First-principles data

When the (010) surface of AcCN2F (space group P21/m) (10.3 Å film) is calculated with HISS (remark: doubtful: it includes the strain energy of another functional's geometry), the E_surf is 0.74 J m-2.
We ran r2SCAN meta-GGA on silver at the nickel position (Ag_Ni) (next to 8 Au and 4 Ni) in Ni3Au5 (space group Cmmm, orthorhombic) (1 out of 12) (remark: doubtful) and found that its total magnetization of the cell is 6.129 μ_B.
We ran HISS+SOC on the (11-20) facet of CdSnO3 (space group R3c, rhombohedral) (11.1-Å-thick slab) (remark: doubtful: it includes the strain energy of another functional's geometry) and found that its E_surf is 1.36 J m-2.
When the (11-20) facet of MoZnInF6 (space group P312, trigonal) (8.2-Å-thick slab) is calculated with PBEsol+DMFT, the largest long-lived d-shell local moment in the paramagnetic state is 2.874 μ_B and the highest instantaneous on-site magnetic moment of the d electrons is 2.968 μ_B.
We ran r2SCAN meta-GGA on SnGe11 (space group P-4m2, tetragonal) and found that its unit-cell parameter a is 4.070 angstrom and its lattice constant c is 17.23 angstrom.
When hafnium at the vanadium position (Hf_V) (site 1 of 2) in VTaNbC3 (space group P3m1, trigonal) (16.7% Hf-doped) is calculated with vdW-DF3-opt1, the density of states N(E) averaged over approximately E_F ± 0.4 eV is 0.425 states/eV per atom.
We ran DFT (PBEsol) on a neutral vacant silver site (Va_Ag) in AgSn5 (space group Fmmm, orthorhombic) (24-atom supercell) and found that its density of states N(E) averaged over approximately E_F ± 0.4 eV is 0.467 states/eV per atom.
When the (010) surface of Pt5Al (space group Cmmm) (17.5 Å film) is calculated with DFT-LDA (remark: doubtful: it includes the strain energy of another functional's geometry), the E_surf is 2.16 J m-2.
We ran r²SCAN+D3(BJ) on aluminum at the zinc position (Al_Zn) in V2Ir3Zn (space group P4/mmm, tetragonal) (1 out of 4) and found that its ΔE_sub is -1.30 eV.
We ran optPBE-vdW on a 2D sheet of HfVS2Se2 (space group Cm, monoclinic) (1 layer thick) and found that its net spin moment is 0.18 μ_B/atom.
When the (100) facet of Sc2Pd2Ga (space group Immm, orthorhombic) (8.5-Å-thick slab) is calculated with AM05, the workfunction is 3.74 eV.
When neutral antisite tin on the gold sublattice (Sn_Au) in AuSnSb (space group P3m1, trigonal) (27 atoms per supercell, pure elements as reference) is calculated with OFR2 (remark: doubtful: it includes the strain energy of another functional's geometry), the energy of formation is 0.40 eV.
We ran r2SCAN meta-GGA on neutral antisite silver on the hafnium sublattice (Ag_Hf) in HfAg3S4 (space group P-43m, cubic) (32 atoms per supercell, pure elements as reference) and found that its energy of formation is 7.15 eV.
We ran SevenNet-0 (machine-learned potential) on neutral interstitial carbon (C_i) in Ni2H (space group P-3m1, trigonal) (27-atom cell, Ni-rich growth conditions) and found that its energy of formation is 0.47 eV.
We ran HISS on the (100) facet of CoNiGe (space group Pmc2_1, orthorhombic) (9.4-Å-thick slab) and found that its computed bandgap is 0.00 eV.
When Sn substituting for Sb in half-Heusler MgPdSb (space group F-43m) (12.5% Sn) is calculated with BLYP, the density of states N(E) averaged over approximately E_F ± 0.4 eV is 0.379 states/eV per atom.
We ran DFT-LDA on the (001) facet of FePt2 (space group I4_1/amd, tetragonal) (23.0-Å-thick slab) and found that its net spin moment is 1.22 μ_B/atom.
When the neutral strontium self-interstitial (Sr_i) in Sr4N2BrI (space group R-3m, rhombohedral) (32 atoms per supercell, pure elements as reference) is calculated with r²SCAN+D4 (remark: doubtful: it includes the strain energy of another functional's geometry), the energy of formation is 5.02 eV.
When Ti3VIn2 (space group Amm2, orthorhombic) is calculated with r2SCAN meta-GGA (remark: doubtful), the mean bond length at the Ti site for 4-fold coordination is 2.750 angstrom.
We ran HSE06 hybrid DFT on the (010) facet of WMo2Ge4Si2 (space group Fmm2, orthorhombic) (12.1-Å-thick slab) (remark: doubtful: it includes the strain energy of another functional's geometry) and found that its E_surf is 1.98 J m-2.
We ran r2SCAN meta-GGA on neutral antisite aluminum on the germanium sublattice (Al_Ge) in LaAlGe (space group P6_3/mmc, hexagonal) (48-atom supercell) (remark: doubtful) and found that its density of states N(E) averaged over approximately E_F ± 0.4 eV is 0.289 states/eV per atom.
We ran r²SCAN+SOC on Ca2PtNi3 (space group R-3m, rhombohedral) and found that its density of states N(E) averaged over approximately E_F ± 0.4 eV is 0.735 states/eV per atom.
When neutral interstitial hydrogen (H_i) in SnSi11 (space group P31m, trigonal) (36-atom cell, Si-rich growth conditions) is calculated with AM05 (remark: doubtful: it includes the strain energy of another functional's geometry), the energy of formation is 1.25 eV.
We ran r2SCAN meta-GGA on the (10-11) facet of Co2Ag (space group P-3m1, trigonal) (8.9-Å-thick slab) and found that its E_surf is 1.26 J m-2.
We ran WC on A15 V3Si (space group Pm-3n) and found that its density of states N(E) averaged over approximately E_F ± 0.4 eV is 1.270 states/eV per atom.
We ran DFT (PBEsol) on the (001) surface of EuPtGe (space group P213) (6.5 Å film) (remark: doubtful: the cells may differ in a second way, such as a distortion that only some of them made, so their differences needn't come from the stated change) and found that its workfunction is 3.82 eV.
When the (010) facet of SrLaCuSe3 (space group P2_1/m, monoclinic) (4.1-Å-thick slab) is calculated with DFT (PBEsol), the IP is 4.77 eV.
When TiS2 (space group C2/m, monoclinic) is calculated with DFT-LDA, the density of states N(E) averaged over approximately E_F ± 0.2 eV is 0.184 states/eV per atom.
We ran HSE06 hybrid DFT on Pd3AuSn6 (space group R-3m) (remark: doubtful: it includes the strain energy of another functional's geometry) and found that its formation energy per atom is -0.43 eV atom⁻¹.
When the (110) facet of YZrN2 (space group P4/mmm, tetragonal) (4.7-Å-thick slab) is calculated with r2SCAN meta-GGA (remark: doubtful), the workfunction is 2.45 eV.
We ran r2SCAN meta-GGA on TiPt2Cu (space group P4/mmm, tetragonal) and found that its density of states N(E) averaged over approximately E_F ± 0.4 eV is 0.404 states/eV per atom.
We ran BLYP on iron at the molybdenum position (Fe_Mo) (next to 4 Mo and 4 W) in ordered W0.25Mo0.75 (space group Fm-3m, cubic) (8.33% Fe-doped) (remark: doubtful: the moment doesn't fit the electron count, so bands are partly filled on this k-mesh) and found that its total magnetization of the cell is 2.42 μ_B and its largest local magnetic moment (spin contribution) is 2.231 μ_B.